Calculations on the reaction RhO(chd)* → Rh(chd)* + O* on Rh(100) (chd: 1,3-cyclohexadiene) with harmonic transition-state theory on RPBE//rev-vdW-DF2 yield a log10 of the forward rate constant in s⁻¹ (200 °C) of 10.8, a log10 of the forward rate constant in s⁻¹ (300 °C) of 11.2, a log10 of the forward rate constant in s⁻¹ (400 °C) of 11.4 and a log10 of the backward rate constant in s⁻¹ (300 °C, per site at unit coverages) of 9.6.
With harmonic transition-state theory on optB88-vdW//rev-vdW-DF2, we obtain for the surface reaction N₂_ads → 2 N_ads at the Al/Ru-terminated (110) surface of RuAl (remark: the same calculation in rev-vdW-DF2 missed its lab check on barriers) a log10 of the forward rate constant in s⁻¹ (200 °C) of -7.7, a log10 of the forward rate constant in s⁻¹ (300 °C) of -4.3, a log10 of the forward rate constant in s⁻¹ (400 °C) of -1.9, a log10 of the backward rate constant in s⁻¹ (300 °C, per site at unit coverages) of -10.3 and a log10 of the reaction probability per collision from the gas (300 °C) of -12.0.
Calculations on the reaction CF2CCHC(CF2)OH* → CF2CCHC(CF2)O* + H* on Al-terminated θ-CuAl2(001) with harmonic transition-state theory on rev-vdW-DF2 (remark: this method missed its lab check on barriers; the surface itself rearranges) yield a log10 of the forward rate constant in s⁻¹ (200 °C) of 6.6, a log10 of the forward rate constant in s⁻¹ (300 °C) of 7.8, a log10 of the forward rate constant in s⁻¹ (400 °C) of 8.6 and a log10 of the backward rate constant in s⁻¹ (300 °C, per site at unit coverages) of -0.4.
Calculations on the dissociation of adsorbed MoOF₄ into adsorbed MoF₄ and O on Si-precovered Mo(110) (10.7 Si atoms per nm²) (A = 1.12 nm²) with harmonic transition-state theory on optB88-vdW//rev-vdW-DF2 (remark: the same calculation in rev-vdW-DF2 missed its lab check on clean surfaces' barriers; the path may rise further; only an estimate, as no saddle converged; may be too fast, as any rise to the separated fragments isn't counted; further bonds break past the saddle) yield a log10 of the forward rate constant in s⁻¹ (200 °C) of 9.0, a log10 of the forward rate constant in s⁻¹ (300 °C) of 9.5, a log10 of the forward rate constant in s⁻¹ (400 °C) of 9.9 and a log10 of the reaction probability per collision from the gas (300 °C) of 0.0.
Calculations on the reaction Zr(CH2)(CH3)Cp2* → Zr(CH3)Cp2* + CH2* on Al-terminated D023-ZrAl3(110) with harmonic transition-state theory on rev-vdW-DF2 (remark: this method missed its lab check on barriers; the barrier may be too low, as DFT didn't follow the whole path) yield a log10 of the forward rate constant in s⁻¹ (200 °C) of 0.9, a log10 of the forward rate constant in s⁻¹ (300 °C) of 3.1, a log10 of the forward rate constant in s⁻¹ (400 °C) of 4.6 and a log10 of the backward rate constant in s⁻¹ (300 °C, per site at unit coverages) of 0.8.
With harmonic transition-state theory on r2SCAN+rVV10//rev-vdW-DF2, we obtain for HCHO* → HCO* + H* on Ir(111) with 1.9 hfac ligands per nm² preadsorbed (1.61 nm² cell, hfac: hexafluoroacetylacetonate) (remark: the same calculation in rev-vdW-DF2 missed its lab check on clean surfaces' barriers; the saddle is mainly another motion than the bond's breaking) a log10 of the forward rate constant in s⁻¹ (200 °C) of 11.6, a log10 of the forward rate constant in s⁻¹ (300 °C) of 11.9, a log10 of the forward rate constant in s⁻¹ (400 °C) of 12.0 and a log10 of the backward rate constant in s⁻¹ (300 °C, per site at unit coverages) of 5.0.
Calculations on the reaction SiF* → F* + Si* on Si-terminated NbSi2(10-12) precovered with 13.7 Si per nm² (1.53 nm² cell) with harmonic transition-state theory on optB88-vdW//rev-vdW-DF2 (remark: the same calculation in rev-vdW-DF2 missed its lab check on clean surfaces' barriers; the surface itself rearranges; the layer has a lower arrangement that the search missed) yield a log10 of the forward rate constant in s⁻¹ (200 °C) of 7.1, a log10 of the forward rate constant in s⁻¹ (300 °C) of 8.1, a log10 of the forward rate constant in s⁻¹ (400 °C) of 8.8 and a log10 of the backward rate constant in s⁻¹ (300 °C, per site at unit coverages) of 3.0.
With harmonic transition-state theory on RPBE//rev-vdW-DF2, we obtain for the reaction Hf(cyclo[C(CH2)CHCHCHCH])* → Hf* + cyclo[C(CH2)CHCHCHCH]* on Si-terminated HfSi(210) (axes b < c < a) a log10 of the forward rate constant in s⁻¹ (200 °C) of -18.8, a log10 of the forward rate constant in s⁻¹ (300 °C) of -13.2, a log10 of the forward rate constant in s⁻¹ (400 °C) of -9.3 and a log10 of the backward rate constant in s⁻¹ (300 °C, per site at unit coverages) of 5.3.
Calculations on the surface reaction SiH₃N(CH₃)₂_ad → SiH₂N(CH₃)₂_ad + H_ad on Si-terminated NiSi₂(111) in the presence of 15.6 coadsorbed Ni per nm² (A = 1.15 nm²) with harmonic transition-state theory on RPBE//rev-vdW-DF2 (remark: may be too fast, as any rise to the separated fragments isn't counted) yield a log10 of the forward rate constant in s⁻¹ (200 °C) of 7.9, a log10 of the forward rate constant in s⁻¹ (300 °C) of 8.9, a log10 of the forward rate constant in s⁻¹ (400 °C) of 9.5 and a log10 of the reaction probability per collision from the gas (300 °C) of -1.1.
With harmonic transition-state theory on optB88-vdW//rev-vdW-DF2, we obtain for the reaction Ni(iPr-dad)2* → Ni(CH3CH(CH3)NCHCHNC(CH3)CH3)(iPr-dad)* + H* on Ni/Si-terminated NiSi(111) precovered with 2.6 Si per nm² (1.54 nm² cell, iPr-dad: 1,4-diisopropyl-1,4-diazabutadiene) (remark: the same calculation in rev-vdW-DF2 missed its lab check on clean surfaces' barriers; DFT didn't follow the whole path; may be too fast, as any rise to the separated fragments isn't counted) a log10 of the forward rate constant in s⁻¹ (200 °C) of 8.2, a log10 of the forward rate constant in s⁻¹ (300 °C) of 9.0, a log10 of the forward rate constant in s⁻¹ (400 °C) of 9.6 and a log10 of the reaction probability per collision from the gas (300 °C) of 0.0.
With harmonic transition-state theory on optB88-vdW//rev-vdW-DF2, we obtain for the reaction Ru(CH2CHCHCH2)(PhEt)* → Ru(PhEt)* + CH2CHCHCH2* on Ru(0001) precovered with 5.0 O per nm² (1.59 nm² cell, PhEt: ethylbenzene) (remark: the same calculation in rev-vdW-DF2 missed its lab check on clean surfaces' barriers; a pose with a barely broken bond is lower; an adsorbed state may be short-lived; the barrier may be far too high, as the path may not begin at the reactant's lowest pose; DFT didn't follow the whole path; may be too fast, as any rise to the separated fragments isn't counted) a log10 of the forward rate constant in s⁻¹ (200 °C) of 3.8, a log10 of the forward rate constant in s⁻¹ (300 °C) of 5.6 and a log10 of the forward rate constant in s⁻¹ (400 °C) of 6.9.
With harmonic transition-state theory on r2SCAN+rVV10//rev-vdW-DF2, we obtain for MoF₅* dissociation to MoF₄* + F* over Si-precovered, Si-terminated Mo₃Si(110) (8.9 adatoms/nm²) (A = 1.35 nm²) (remark: the same calculation in rev-vdW-DF2 missed its lab check on clean surfaces' barriers; may be too fast, as any rise to the separated fragments isn't counted) a log10 of the forward rate constant in s⁻¹ (200 °C) of 9.9, a log10 of the forward rate constant in s⁻¹ (300 °C) of 10.5, a log10 of the forward rate constant in s⁻¹ (400 °C) of 10.9 and a log10 of the reaction probability per collision from the gas (300 °C) of 0.0.
Calculations on the dissociation of adsorbed Ta(CH₃O)₄(NH) to adsorbed Ta(CH₃O)₄ and NH on N-terminated ε-TaN(101̄1) with harmonic transition-state theory on optB88-vdW//rev-vdW-DF2 (remark: the same calculation in rev-vdW-DF2 missed its lab check on barriers) yield a log10 of the forward rate constant in s⁻¹ (200 °C) of 10.6, a log10 of the forward rate constant in s⁻¹ (300 °C) of 11.1, a log10 of the forward rate constant in s⁻¹ (400 °C) of 11.4 and a log10 of the backward rate constant in s⁻¹ (300 °C, per site at unit coverages) of 1.7.
Calculations on CH₃C(CH)NCCHN* → CH₂C(CH)NCCHN* + H* on Co/Si-terminated CoSi₂(110) with harmonic transition-state theory on r2SCAN+rVV10//rev-vdW-DF2 (remark: the same calculation in rev-vdW-DF2 missed its lab check on barriers) yield a log10 of the forward rate constant in s⁻¹ (200 °C) of 4.9, a log10 of the forward rate constant in s⁻¹ (300 °C) of 6.1, a log10 of the forward rate constant in s⁻¹ (400 °C) of 7.0 and a log10 of the backward rate constant in s⁻¹ (300 °C, per site at unit coverages) of 8.5.
Calculations on dissociation of adsorbed SiI₄ into SiI₃* and I* on Si-terminated Mo₅Si₃(110) with harmonic transition-state theory on RPBE//rev-vdW-DF2 (remark: the barrier may be too low, as DFT didn't follow the whole path; it probably has a faster way to split) yield a log10 of the forward rate constant in s⁻¹ (200 °C) of 9.0, a log10 of the forward rate constant in s⁻¹ (300 °C) of 9.7, a log10 of the forward rate constant in s⁻¹ (400 °C) of 10.1, a log10 of the backward rate constant in s⁻¹ (300 °C, per site at unit coverages) of 6.1 and a log10 of the reaction probability per collision from the gas (300 °C) of -1.7.
Calculations on ring ligand loss from adsorbed Ni(cyclo[CCHCHCHCH])(CH₂CHCH₂) to give Ni(CH₂CHCH₂)* and cyclo[CCHCHCHCH]* on the Al termination of NiAl(100) with harmonic transition-state theory on optB88-vdW//rev-vdW-DF2 (remark: the same calculation in rev-vdW-DF2 missed its lab check on barriers; an adsorbate's ring lies on the surface, and has nearly left its metal; the saddle has no imaginary mode on a rigid slab; close to its periodic image, so may depend on the cell's size) yield a log10 of the forward rate constant in s⁻¹ (200 °C) of 8.8, a log10 of the forward rate constant in s⁻¹ (300 °C) of 9.6 and a log10 of the forward rate constant in s⁻¹ (400 °C) of 10.2.
With harmonic transition-state theory on r2SCAN+rVV10//rev-vdW-DF2, we obtain for the surface reaction Hf(NH₃)Br₂_ads → HfBr₂_ads + NH₃_ads at the Hf/N-terminated (100) surface of HfN (remark: the same calculation in rev-vdW-DF2 missed its lab check on barriers) a log10 of the forward rate constant in s⁻¹ (200 °C) of 4.3, a log10 of the forward rate constant in s⁻¹ (300 °C) of 5.8, a log10 of the forward rate constant in s⁻¹ (400 °C) of 6.9 and a log10 of the backward rate constant in s⁻¹ (300 °C, per site at unit coverages) of 5.3.
Calculations on the reaction CH2CH* → CH2* + CH* on Al/Cu-terminated η2-CuAl(001) (axes b < c < a) with harmonic transition-state theory on optB88-vdW//rev-vdW-DF2 (remark: the same calculation in rev-vdW-DF2 missed its lab check on barriers) yield a log10 of the forward rate constant in s⁻¹ (200 °C) of -5.6, a log10 of the forward rate constant in s⁻¹ (300 °C) of -2.3, a log10 of the forward rate constant in s⁻¹ (400 °C) of 0.0 and a log10 of the backward rate constant in s⁻¹ (300 °C, per site at unit coverages) of -2.9.
Calculations on Ti(CH₃)Cl₃* → Ti(CH₂)Cl₃* + H* on Si-terminated C54-TiSi₂(111) with preadsorbed N(CH₃)₂ at 3.7 nm⁻² (A = 1.36 nm²) with harmonic transition-state theory on optB88-vdW//rev-vdW-DF2 (remark: the same calculation in rev-vdW-DF2 missed its lab check on clean surfaces' barriers; the barrier may be far too high, as the path may not begin at the reactant's lowest pose; may be too fast, as any rise to the separated fragments isn't counted) yield a log10 of the forward rate constant in s⁻¹ (200 °C) of -3.2, a log10 of the forward rate constant in s⁻¹ (300 °C) of -0.8, a log10 of the forward rate constant in s⁻¹ (400 °C) of 1.0 and a log10 of the reaction probability per collision from the gas (300 °C, if the layer doesn't block it) of -10.7.
With harmonic transition-state theory on rev-vdW-DF2, we obtain for the transfer of one hydrogen atom from SiH₂Cl₂* to the surface, leaving SiHCl₂*, on CoSi(100) (Co/Si-terminated, 3.4 preadsorbed CH₂CHCH₂/nm²) (A = 1.17 nm²) (remark: this method missed its lab check on clean surfaces' barriers; the layer rearranges into a higher form than its reference, and a lower one may exist; an adsorbed state may be short-lived; it may split as it lands) a log10 of the forward rate constant in s⁻¹ (200 °C) of 11.5, a log10 of the forward rate constant in s⁻¹ (300 °C) of 11.8 and a log10 of the forward rate constant in s⁻¹ (400 °C) of 12.1.
With harmonic transition-state theory on RPBE//rev-vdW-DF2, we obtain for the Langmuir–Hinshelwood step TiCl₄* + Al* → TiCl₃* + AlCl* on Al-precovered (17.1 Al per nm²), Al-terminated Al₃Ti(110) (A = 1.4 nm²) (remark: includes a transfer of charge that depends on the cell, and is probably overstated; the surface itself rearranges; the layer rearranges into a higher form than its reference, and a lower one may exist; the path may rise further; only an estimate, as no saddle converged; may be too fast, as any rise to the separated fragments isn't counted) a log10 of the forward rate constant in s⁻¹ (200 °C, per site at unit coverages) of 13.0, a log10 of the forward rate constant in s⁻¹ (300 °C, per site at unit coverages) of 13.1 and a log10 of the forward rate constant in s⁻¹ (400 °C, per site at unit coverages) of 13.1.
With harmonic transition-state theory on RPBE//rev-vdW-DF2, we obtain for the reaction CH3CH2I* → C2H5* + I* on Pt(111) (remark: further bonds break past the saddle) a log10 of the forward rate constant in s⁻¹ (200 °C) of 10.0, a log10 of the forward rate constant in s⁻¹ (300 °C) of 10.5, a log10 of the forward rate constant in s⁻¹ (400 °C) of 10.8, a log10 of the backward rate constant in s⁻¹ (300 °C, per site at unit coverages) of 2.1 and a log10 of the reaction probability per collision from the gas (300 °C) of -4.8.
With harmonic transition-state theory on RPBE//rev-vdW-DF2, we obtain for SiHI₂* → SiHI* + I* on Si/Ti-terminated Ti₅Si₃(0001) (remark: the program warned about an electronic state; further bonds break past the saddle) a log10 of the forward rate constant in s⁻¹ (200 °C) of 4.8, a log10 of the forward rate constant in s⁻¹ (300 °C) of 6.2, a log10 of the forward rate constant in s⁻¹ (400 °C) of 7.2 and a log10 of the backward rate constant in s⁻¹ (300 °C, per site at unit coverages) of -3.9.
With harmonic transition-state theory on r2SCAN+rVV10//rev-vdW-DF2, we obtain for CH₃C(C)NCCHN* → CH₃C(C)NC* + HCN* on the Al/Co-terminated CoAl(110) surface with 14.3 preadsorbed Al atoms/nm² (A = 0.91 nm²) (remark: the same calculation in rev-vdW-DF2 missed its lab check on clean surfaces' barriers; an adsorbed state may be short-lived; the barrier may be too high, as the path starts above the reactants' lowest state; the surface itself rearranges; the barrier may be too low, as DFT didn't follow the whole path; the slab's lower magnetic state isn't used) a log10 of the forward rate constant in s⁻¹ (200 °C) of -4.0, a log10 of the forward rate constant in s⁻¹ (300 °C) of -0.9 and a log10 of the forward rate constant in s⁻¹ (400 °C) of 1.3.
Calculations on the reaction Me-amd* → CH3NC(CH3)NCH2* + H* on Sc/Si-terminated ScSi(010) (axes c < a < b) (Me-amd: N,N'-dimethylacetamidinate) with harmonic transition-state theory on rev-vdW-DF2 (remark: this method missed its lab check on barriers) yield a log10 of the forward rate constant in s⁻¹ (200 °C) of -0.4, a log10 of the forward rate constant in s⁻¹ (300 °C) of 1.9, a log10 of the forward rate constant in s⁻¹ (400 °C) of 3.6 and a log10 of the backward rate constant in s⁻¹ (300 °C, per site at unit coverages) of 5.0.
With harmonic transition-state theory on RPBE//rev-vdW-DF2, we obtain for the reaction MoOCl₄* + Si* → MoOCl₃* + SiCl* on Si-terminated tetragonal MoSi₂(112) precovered with 16.9 Si per nm² (A = 1.24 nm²) (remark: the surface itself rearranges; the layer rearranges into a lower form than its reference; the layer has a lower arrangement that the search missed; the barrier may be too high, as the path starts above the reactants' lowest state; the barrier may be too low, as DFT didn't follow the whole path; DFT didn't follow the whole path; may be too fast, as any rise to the separated fragments isn't counted) a log10 of the forward rate constant in s⁻¹ (200 °C, per site at unit coverages) of 3.5, a log10 of the forward rate constant in s⁻¹ (300 °C, per site at unit coverages) of 5.3 and a log10 of the forward rate constant in s⁻¹ (400 °C, per site at unit coverages) of 6.6.
With harmonic transition-state theory on optB88-vdW//rev-vdW-DF2, we obtain for the reaction AlI3* → AlI2* + I* on Al-terminated γ-TiAl(110) precovered with 4.4 N(CH3)2 per nm² (A = 1.37 nm²) (remark: the same calculation in rev-vdW-DF2 missed its lab check on clean surfaces' barriers; the surface itself rearranges; the layer rearranges into a higher form than its reference, and a lower one may exist; the saddle has no imaginary mode on a rigid slab; may be too fast, as any rise to the separated fragments isn't counted) a log10 of the forward rate constant in s⁻¹ (200 °C) of -0.4, a log10 of the forward rate constant in s⁻¹ (300 °C) of 1.8 and a log10 of the forward rate constant in s⁻¹ (400 °C) of 3.3.
Calculations on the reaction W(CH3)6* → W(CH2)(CH3)5* + H* on Si-terminated tetragonal WSi2(112) precovered with 7.2 H per nm² (1.24 nm² cell) with harmonic transition-state theory on optB88-vdW//rev-vdW-DF2 (remark: the same calculation in rev-vdW-DF2 missed its lab check on clean surfaces' barriers; only an estimate, as no saddle converged; may be too fast, as any rise to the separated fragments isn't counted) yield a log10 of the forward rate constant in s⁻¹ (200 °C) of 3.6, a log10 of the forward rate constant in s⁻¹ (300 °C) of 5.0 and a log10 of the forward rate constant in s⁻¹ (400 °C) of 6.0.